First-principles data

* MgHg3S2Se2 (space group Cm): PET-OMAD-S (machine-learned potential) enthalpy of formation -0.45 eV per atom
* AuGaSe2 (space group P-6m2, hexagonal): r2SCAN meta-GGA (remark: doubtful: it includes the strain energy of another functional's geometry) enthalpy of formation -0.02 eV per atom
* NaSbO3 (space group Cmcm, orthorhombic): DFT (PBEsol) enthalpy of formation -1.55 eV per atom
* LiPbBr3 (space group Pm-3m): SevenNet-l3i5 (machine-learned potential) enthalpy of formation -0.93 eV per atom
* FePtNi2 (space group Fm-3m, cubic): DFT-LDA (remark: doubtful: a missing or small moment may come from starting with too little spin, or none) enthalpy of formation 0.16 eV per atom
* LiPt2CrO4 (space group P4/nmm, tetragonal): PBE+U enthalpy of formation -1.35 eV per atom
* As2GaN3 (space group Pm, monoclinic): PET-MAD-S 1.6 (machine-learned potential) enthalpy of formation 0.23 eV per atom
* ZrTaTi2Si4 (space group Pmmm, orthorhombic): BLYP (remark: doubtful: it includes the strain energy of another functional's geometry) enthalpy of formation -0.19 eV per atom
* Cu2AgAl (space group Fm-3m, cubic): DFT (PBEsol) enthalpy of formation -0.10 eV per atom
* HfWN2 (space group Imm2, orthorhombic): DFT (PBE) enthalpy of formation -0.82 eV per atom
* Sn2SiGe3 (space group P3m1): DFT (PBE) enthalpy of formation 0.07 eV per atom
* Fe2Ta4S5Se5 (space group Cm, monoclinic), FM state: DFT-LDA (remark: doubtful: it includes the strain energy of another functional's geometry) enthalpy of formation -0.91 eV per atom